PBE+D3(BJ) run on La2Cl3I3 in Amm2, orthorhombic, -0.75% axial strain in the [100] direction finished: strain-induced change in total energy = 0.260 meV per atom, stress along the uniaxial loading direction (positive for tension) = -0.358 GPa
rigid-ion Morse (force field) run on Ca2TiSiO6 in Fm-3m, +4.5% biaxial strain in the (001) plane, other dimensions held finished: strain-induced change in total energy = 50.31 meV per atom, mean biaxial stress (tension positive) = 15.02 GPa